How well do first-principles methods describe ZnBr2 (P42/nmc)?

Lattice constant c. Experiment gives 11.4 Å (HgI2 type (C13), tetragonal). Calculations give 11.5 Å with r²SCAN+D3(BJ).

Lattice constant a. In the lab it is 3.87 Å (HgI2 type (C13), tetragonal). Calculations give 3.844 Å with r²SCAN+D3(BJ).